When an O atom (bonded to 3 Ga; 2.77 Å from the defect) at an O vacancy (charge 0; the missing O was bonded to 1 In and 3 Ga; nearest metals Ga at 1.5 Å, Ga at 2.0 Å, Ga at 2.4 Å, In at 2.5 Å and Ga at 3.2 Å) in non-crystalline In–Ga–Zn oxide with [In]:[Ga]:[Zn] = 1:4:1 is calculated with DFT (r2SCAN) (remark: not checked against measurements; a learned potential made the glass; with the core hole its sign may differ), the initial-state chemical shift of the O 1s binding energy from its mean in the defect-free film is 0.04 eV and the O 1s BE shift (initial state only, same atom, defective minus pristine) is 0.06 eV.
We ran DFT (r2SCAN) on an O atom (bonded to 1 Ga and 3 Zn; 3.95 Å from the defect) at an O vacancy with one H 4.0 Å away (charge -1; as H on metal; the missing O was bonded to 2 Ga and 2 Zn; the metals nearest to the vacant site are Ga at 1.3 Å, Zn at 1.8 Å, Zn at 2.0 Å, Zn at 3.1 Å and Ga at 3.6 Å) in non-crystalline In–Ga–Zn oxide with [In]:[Ga]:[Zn] = 1:3:6 (remark: not checked against measurements; a learned potential made the glass; metals trap two of the electrons, and in HSE06 such forms are almost never as stable as charge +1; includes a lasting rearrangement of the glass; without the cell's charged background, about 0.2 eV higher per unit of positive charge; with the core hole its sign may differ) and found that its initial-state chemical shift of the O 1s binding energy from its mean in the defect-free film is -0.17 eV and its O 1s BE shift (initial state only, same atom, defective minus pristine) is -0.16 eV.
We ran DFT (r2SCAN) on an O atom (bonded to 2 Ga and 2 Zn; 2.85 Å from the defect) at an O vacancy (charge 0; the missing O was bonded to 2 Ga and 1 Zn; nearest metals Ga at 1.5 Å, Ga at 1.6 Å, Zn at 2.4 Å, Zn at 3.1 Å and Ga at 3.2 Å) in a-GaZnO (Ga:Zn = 2:1) (remark: not checked against measurements; a learned potential made the glass; with the core hole its sign may differ) and found that its initial-state chemical shift of the O 1s binding energy from its mean in the defect-free film is 0.14 eV and its O 1s BE shift (initial state only, same atom, defective minus pristine) is -0.19 eV.
We ran DFT (r2SCAN) on an O atom (bonded to 1 In and 3 Zn; 3.40 Å from the defect) at an O vacancy with one H 2.6 Å away (charge -1; as H on metal; the missing O was bonded to 2 In and 1 Zn; the metals nearest to the vacant site are Zn at 1.7 Å, In at 1.7 Å, In at 1.9 Å, In at 3.2 Å and Zn at 3.7 Å) in amorphous In-Zn oxide (In:Zn = 1:2) (remark: not checked against measurements; a learned potential made the glass; metals trap two of the electrons, and in HSE06 such forms are almost never as stable as charge +1; without the cell's charged background, about 0.2 eV higher per unit of positive charge; with the core hole its sign may differ) and found that its initial-state chemical shift of the O 1s binding energy from its mean in the defect-free film is -0.09 eV and its O 1s BE shift (initial state only, same atom, defective minus pristine) is 0.03 eV.
We ran DFT (r2SCAN) on an O atom (bonded to 3 In; 3.17 Å from the defect) at an O vacancy holding one H (charge +1; as H on metal; the missing O was bonded to 3 In and 1 Ga; nearest metals In at 2.1 Å, In at 2.3 Å, In at 2.3 Å, Ga at 2.4 Å and Ga at 3.7 Å) in non-crystalline In–Ga–Zn oxide with [In]:[Ga]:[Zn] = 3:2:1 (remark: not checked against measurements; a learned potential made the glass; without the cell's charged background, about 0.2 eV higher per unit of positive charge; with the core hole its sign may differ) and found that its initial-state chemical shift of the O 1s binding energy from its mean in the defect-free film is -1.15 eV and its O 1s BE shift (initial state only, same atom, defective minus pristine) is 0.01 eV.
When an O atom (bonded to 1 In and 3 Zn; 3.37 Å from the defect) at an O vacancy (charge 0; the missing O was bonded to 3 In; nearest metals In at 1.5 Å, In at 2.2 Å, In at 2.6 Å, In at 3.5 Å and Zn at 3.5 Å) in non-crystalline In–Ga–Zn oxide with [In]:[Ga]:[Zn] = 5:1:6 is calculated with DFT (r2SCAN) (remark: not checked against measurements; a learned potential made the glass; includes a lasting rearrangement of the glass; with the core hole its sign may differ), the initial-state chemical shift of the O 1s binding energy from its mean in the defect-free film is 0.31 eV and the O 1s BE shift (initial state only, same atom, defective minus pristine) is 0.12 eV.
We ran DFT (r2SCAN) on an O atom (bonded to 1 In and 2 Ga; 3.00 Å from the defect) at an O vacancy with one H 2.1 Å away (charge -1; as H on metal; the missing O was bonded to 2 Ga and 1 Zn; the metals nearest to the vacant site are Ga at 1.4 Å, Ga at 1.4 Å, Zn at 1.9 Å, Ga at 3.8 Å and In at 3.8 Å) in amorphous InGaZnO4 of low density (5.24 g/cm³) (remark: not checked against measurements; a learned potential made the glass; metals trap two of the electrons, and in HSE06 such forms are almost never as stable as charge +1; without the cell's charged background, about 0.2 eV higher per unit of positive charge; with the core hole its sign may differ) and found that its initial-state chemical shift of the O 1s binding energy from its mean in the defect-free film is 0.17 eV and its O 1s BE shift (initial state only, same atom, defective minus pristine) is 0.05 eV.
We ran DFT (r2SCAN) on an O atom (bonded to 3 Ga; 3.65 Å from the defect) at interstitial H (charge -1; as H on metal; nearest metals Ga at 1.5 Å, Ga at 2.7 Å, Ga at 2.9 Å, In at 3.2 Å and Ga at 3.3 Å) in a-InGaO (In:Ga = 1:5) (remark: not checked against measurements; a learned potential made the glass; usually not the lowest form at this charge; includes a lasting rearrangement of the glass; without the cell's charged background, about 0.2 eV higher per unit of positive charge; with the core hole its sign may differ) and found that its initial-state chemical shift of the O 1s binding energy from its mean in the defect-free film is 0.04 eV and its O 1s BE shift (initial state only, same atom, defective minus pristine) is -0.58 eV.
When an O atom (bonded to 2 Ga; 2.50 Å from the defect) at an O vacancy (charge +2; the missing O was bonded to 3 Ga; nearest metals Ga at 2.0 Å, Ga at 2.1 Å, Ga at 2.7 Å, Ga at 2.7 Å and Zn at 3.2 Å) in a-GaZnO (Ga:Zn = 5:1) is calculated with DFT (r2SCAN) (remark: not checked against measurements; a learned potential made the glass; without the cell's charged background, about 0.2 eV higher per unit of positive charge; with the core hole its sign may differ), the initial-state chemical shift of the O 1s binding energy from its mean in the defect-free film is -0.75 eV and the O 1s BE shift (initial state only, same atom, defective minus pristine) is 0.22 eV.
When an O atom (bonded to 3 Ga; 3.84 Å from the defect) at interstitial H (charge -1; as a hydroxyl; nearest metals Ga at 2.5 Å, Ga at 2.6 Å, In at 2.6 Å, Ga at 2.8 Å and In at 2.8 Å) in amorphous In-Ga oxide (In:Ga = 1:2) is calculated with DFT (r2SCAN) (remark: not checked against measurements; a learned potential made the glass; metals trap two of the electrons, and in HSE06 such forms are almost never as stable as charge +1; includes a lasting rearrangement of the glass; without the cell's charged background, about 0.2 eV higher per unit of positive charge; with the core hole its sign may differ), the initial-state chemical shift of the O 1s binding energy from its mean in the defect-free film is 0.15 eV and the O 1s BE shift (initial state only, same atom, defective minus pristine) is 0.04 eV.
When an O atom (bonded to 3 In and 1 Zn; 2.70 Å from the defect) at an O vacancy holding one H (charge -1; as H on metal; the missing O was bonded to 4 In; nearest metals In at 2.1 Å, In at 2.1 Å, In at 2.5 Å, In at 2.6 Å and In at 2.8 Å) in non-crystalline In–Ga–Zn oxide with [In]:[Ga]:[Zn] = 3:1:1 is calculated with DFT (r2SCAN) (remark: not checked against measurements; a learned potential made the glass; it may ionize in a larger cell; metals trap two of the electrons, and in HSE06 such forms are almost never as stable as charge +1; without the cell's charged background, about 0.2 eV higher per unit of positive charge; with the core hole its sign may differ), the initial-state chemical shift of the O 1s binding energy from its mean in the defect-free film is 0.36 eV and the O 1s BE shift (initial state only, same atom, defective minus pristine) is 0.08 eV.
When an O atom (bonded to 2 In and 1 Zn; to 3 In and 1 Zn without the defect; 3.50 Å from the defect) at an O vacancy holding one H (charge +1; as H on metal; the missing O was bonded to 4 In; nearest metals In at 2.0 Å, In at 2.4 Å, In at 2.5 Å, In at 2.7 Å and Zn at 3.1 Å) in a-InZnO (In:Zn = 5:1) is calculated with DFT (r2SCAN) (remark: not checked against measurements; a learned potential made the glass; without the cell's charged background, about 0.2 eV higher per unit of positive charge; with the core hole its sign may differ), the initial-state chemical shift of the O 1s binding energy from its mean in the defect-free film is -0.49 eV and the O 1s BE shift (initial state only, same atom, defective minus pristine) is -0.17 eV.
We ran DFT (r2SCAN) on an O atom (bonded to 2 In and 3 Zn; 3.96 Å from the defect) at an O vacancy (charge +2; the missing O was bonded to 2 In and 2 Zn; nearest metals In at 2.4 Å, In at 2.5 Å, Zn at 2.6 Å, Zn at 2.6 Å and Zn at 3.4 Å) in a-InZnO (In:Zn = 1:5) (remark: not checked against measurements; a learned potential made the glass; without the cell's charged background, about 0.2 eV higher per unit of positive charge; with the core hole its sign may differ) and found that its initial-state chemical shift of the O 1s binding energy from its mean in the defect-free film is 0.30 eV and its O 1s BE shift (initial state only, same atom, defective minus pristine) is -0.02 eV.
We ran DFT (r2SCAN) on an O atom (bonded to 3 In and 1 Zn; 3.62 Å from the defect) at an O vacancy with one H 3.1 Å away (charge -1; as H on metal; the missing O was bonded to 3 In; the metals nearest to the vacant site are In at 1.5 Å, In at 2.1 Å, In at 2.4 Å, Zn at 2.4 Å and In at 3.6 Å) in a-InZnO (In:Zn = 2:1) (remark: not checked against measurements; a learned potential made the glass; it may ionize in a larger cell; metals trap two of the electrons, and in HSE06 such forms are almost never as stable as charge +1; includes a lasting rearrangement of the glass; without the cell's charged background, about 0.2 eV higher per unit of positive charge; with the core hole its sign may differ) and found that its initial-state chemical shift of the O 1s binding energy from its mean in the defect-free film is 0.54 eV and its O 1s BE shift (initial state only, same atom, defective minus pristine) is -0.25 eV.
We ran DFT (r2SCAN) on an O atom (bonded to 3 In and 1 Ga; 3.79 Å from the defect) at interstitial H (charge -1; as a hydroxyl; nearest metals In at 2.5 Å, In at 2.7 Å, In at 2.7 Å, In at 2.7 Å and In at 2.8 Å) in a-InGaO (In:Ga = 2:1) (remark: not checked against measurements; a learned potential made the glass; metals trap two of the electrons, and in HSE06 such forms are almost never as stable as charge +1; includes a lasting rearrangement of the glass; without the cell's charged background, about 0.2 eV higher per unit of positive charge; with the core hole its sign may differ) and found that its initial-state chemical shift of the O 1s binding energy from its mean in the defect-free film is 0.36 eV and its O 1s BE shift (initial state only, same atom, defective minus pristine) is 0.34 eV.
We ran DFT (r2SCAN) on an O atom (bonded to 2 In and 1 Ga; 3.88 Å from the defect) at interstitial H (charge -1; as a hydroxyl; nearest metals Ga at 2.6 Å, In at 2.6 Å, In at 2.6 Å, Ga at 3.1 Å and In at 3.2 Å) in a-InGaO (In:Ga = 1:1) (remark: not checked against measurements; a learned potential made the glass; it may ionize in a larger cell; metals trap two of the electrons, and in HSE06 such forms are almost never as stable as charge +1; includes a lasting rearrangement of the glass; without the cell's charged background, about 0.2 eV higher per unit of positive charge; with the core hole its sign may differ) and found that its initial-state chemical shift of the O 1s binding energy from its mean in the defect-free film is -0.36 eV and its O 1s BE shift (initial state only, same atom, defective minus pristine) is -0.08 eV.
We ran DFT (r2SCAN) on an O atom (bonded to 1 Ga and 3 Zn; 3.28 Å from the defect) at an O vacancy (charge 0; the missing O was bonded to 3 In; nearest metals In at 1.9 Å, In at 2.0 Å, In at 2.6 Å, Ga at 2.7 Å and Ga at 3.2 Å) in amorphous In-Ga-Zn oxide (In:Ga:Zn = 2:1:3) (remark: not checked against measurements; a learned potential made the glass; with the core hole its sign may differ) and found that its initial-state chemical shift of the O 1s binding energy from its mean in the defect-free film is 0.01 eV and its O 1s BE shift (initial state only, same atom, defective minus pristine) is 0.06 eV.
We ran DFT (r2SCAN) on an O atom (bonded to 1 In, 1 Ga and 1 Zn; 2.84 Å from the defect) at interstitial H (charge -1; as H on metal; nearest metals In at 1.7 Å, Zn at 2.7 Å, Zn at 2.9 Å, Ga at 3.3 Å and Ga at 3.8 Å) in non-crystalline In–Ga–Zn oxide with [In]:[Ga]:[Zn] = 2:3:1 (remark: not checked against measurements; a learned potential made the glass; usually not the lowest form at this charge; includes a lasting rearrangement of the glass; without the cell's charged background, about 0.2 eV higher per unit of positive charge; with the core hole its sign may differ) and found that its initial-state chemical shift of the O 1s binding energy from its mean in the defect-free film is -0.69 eV and its O 1s BE shift (initial state only, same atom, defective minus pristine) is -0.38 eV.
We ran DFT (r2SCAN) on an O atom (bonded to 3 In and 1 Ga; 2.75 Å from the defect) at interstitial H (charge +1; as a hydroxyl; nearest metals In at 2.5 Å, In at 2.6 Å, In at 2.6 Å, In at 2.7 Å and Ga at 2.8 Å) in amorphous In-Ga-Zn oxide (In:Ga:Zn = 4:1:1) (remark: not checked against measurements; a learned potential made the glass; without the cell's charged background, about 0.2 eV higher per unit of positive charge; with the core hole its sign may differ) and found that its initial-state chemical shift of the O 1s binding energy from its mean in the defect-free film is 0.32 eV and its O 1s BE shift (initial state only, same atom, defective minus pristine) is 0.07 eV.